Simulation summary

With HSE06 hybrid DFT, we obtain for the (010) surface of PbCd2ZnSe4 (Cm) (4.2 Å film) an ionization potential (IP) of 5.97 eV.
Calculations on InGaSe3(010) (Cc) (film thickness 11.9 Å) with HISS yield an ionization potential (IP) of 6.76 eV.
With DFT-LDA, we obtain for the neutral V_Ca defect in calcium metagermanate (R-3) (40-atom host supercell) a calculated widest gap in the density of states around EF of 3.706 eV and a calculated HOMO-LUMO energy gap ΔEHL of 0.000 eV.
With GGA-PBEsol, we obtain for CsKSiH6 (F-43m) an electron band mass of 0.44 m_e.
Calculations on a (100)-oriented film of AgBS2 (approximately 13 Å thick, indexed in the ordered unit cell, with Te on the outermost S sites) with HISS yield a calculated Eg (direct) of 2.188 eV.
Calculations on the neutral V_Sr defect in SrFeRhAs2 (I-4m2) (vs. pure elements, 25 atoms/cell) with MS-B86bl (remark: doubtful: it includes the strain energy of another functional's geometry) yield an E_f of 2.44 eV.
Calculations on BaRh2GeP(100) (I4mm) (film thickness 4.0 Å) with HSE06 hybrid DFT yield an E_vac − EF of 4.09 eV.
Calculations on Ti substituting for V in VW (Pm-3m) (1 in 16) with HSE06 hybrid DFT yield a N(E) within ~0.4 eV of EF of 0.773 states/eV per atom.
With MN15, we obtain for LaCsSTe (R3m) a calculated band gap of 3.20 eV.
Calculations on W3Mo2Si10 (I4/mmm) with r²SCAN+SOC yield a formation enthalpy of -0.36 eV atom⁻¹.
Calculations on CaZn2AlSi(100) (Imm2) (film thickness 12.0 Å) with r²SCAN+D3(BJ) yield an E_vac − EF of 3.98 eV.
With r2SCAN meta-GGA, we obtain for an ultrathin sheet of VSnSe4 an E_vac − EF of 5.82 eV.